Simulation summary

| Compound | Space group | Theory | Result |
|---|---|---|---|
| intermetallic Ag9In2Ga | No. 123 | r2SCAN | formation enthalpy -0.02 eV/atom |
| Zr5TiN6 (zirconium titanium nitride) | No. 12 | r2SCAN | optical absorption per unit volume of a small spherical particle in water between 400 and 700 nm 62 μm²/μm³; optical absorption per unit volume of a small spherical particle in water between 700 and 1350 nm 1.0 μm²/μm³ |